Simulation summary

a fit to the RPA's screening (on r2SCAN's bands) predicts that Zr3SeS5 (space group Pnma) has an inverse screening length μ of 1.26 Å⁻¹.